Calculated properties

At the OFR2 level, MnNi6Zn in P-6m2 (-2.4% uniaxial strain along [1-100]) shows a DOS near E_F (about ±0.2 eV) of 0.849 states/eV per atom, a spin polarisation near the Fermi level of -44.36 % and a largest atomic spin magnetic moment of 3.358 μ_B.
At the optPBE-vdW level, Hf2CoNiSi4 in Pm, #6 (at the lattice parameters of Ti2CoNiSi4) shows a DOS near E_F (about ±0.2 eV) of 0.308 states/eV per atom.